First-principles data

Calculations on potassium on the cesium site (K_Cs) (site 1 of 2) in Cs3RhF6 (cesium rhodium fluoride) [R-3] (1 out of 9) with HSE06 (remark: doubtful: it relaxed to a cell whose proportions differ from the given one's by over 8%) yield a substitution energy of -0.41 eV. Calculations on Te substituting for As in chalcopyrite CdSnAs2 [I-42d] (1 in 20) with HSE06 (remark: doubtful: it includes the strain energy of another functional's geometry) yield a substitution energy of 0.31 eV. With GAM, we obtain for Re substituting for Ta in Ba2BiTaO6 [R-3] (1 in 4) (remark: doubtful: it includes the strain energy of another functional's geometry) a substitution energy of 5.48 eV. With LDA, we obtain for In substituting for Hg in Ag2HgSnTe4 [I-42m] (1 in 4) (remark: doubtful: it includes the strain energy of another functional's geometry) a substitution energy of -0.35 eV. Calculations on yttrium on the indium site (Y_In) in fluorite-type AuIn2 (1 out of 16) with HSE06 (remark: doubtful) yield a substitution energy of -1.04 eV. With PBEsol, we obtain for cadmium on the gallium site (Cd_Ga) (site 2 of 3) in In5Ga3P5Sb3 [P1] (1 out of 6) (remark: doubtful) a substitution energy of 0.87 eV. With r2SCAN+SOC, we obtain for sulfur on the phosphorus site (S_P) in NaCl-type indium phosphide (1 out of 16) (remark: doubtful: it includes the strain energy of another functional's geometry) a substitution energy of -1.61 eV. With HSE06, we obtain for substitutional iridium (Ir_Ti) in alpha-titanium [P63/mmc] (1 out of 36) a substitution energy of -1.09 eV. Calculations on cadmium on the zinc site (Cd_Zn) in Cu-Zn compound Cu4Zn3 [R-3] (1 out of 12) with r²SCAN yield a substitution energy of 0.53 eV. Calculations on zinc on the gold site (Zn_Au) in La-Au-Ga compound La6AuGa [C2/m] (1 out of 4) with PBEsol yield a substitution energy of 0.86 eV. With r²SCAN, we obtain for V substituting for Ga in zinc-blende GaAs [F-43m] (1 in 16) a substitution energy of 0.78 eV. Calculations on phosphorus on the oxygen site (P_O) (5-fold site) in Li3TaO4 (lithium orthotantalate) [P2/c] (1 out of 16) with OFR2 (remark: doubtful: it includes the strain energy of another functional's geometry) yield a substitution energy of 7.27 eV.